First-principles data

HSE06 hybrid DFT gives interstitial H next to interstitial H in MgO (space group Fm-3m) (charge -1, spin 1/2, about D2h symmetry, nucleus: Mg with 6 O at 2.05 to 2.12 Å, 3.88 Å from the atom with the most spin, mean of 4 alike) (remark: this charge is never the stable one) a magnesium-25 quadrupole coupling constant eQV_zz/h of -1.88 MHz, an EFG asymmetry (Vxx − Vyy)/Vzz of 0.00 and a site spin magnetisation (Voronoi-cell integration) of 0.001 electrons.